DFT results

LAK on r2SCAN geometries predicts that a Zn atom (bonded to 5 O; to 4 O without the defect; 3.60 Å from the defect) at an O vacancy (charge +2; the missing O was bonded to 1 In, 1 Ga and 2 Zn; nearest metals Zn at 2.1 Å, Zn at 2.2 Å, Ga at 2.2 Å, In at 2.3 Å and Ga at 2.9 Å) in a-InGaZnO4 (cooling rate 3 K/ps) (remark: such values missed their lab check; a learned potential made the glass) has a C_Q(⁶⁷Zn) of -23.1 MHz.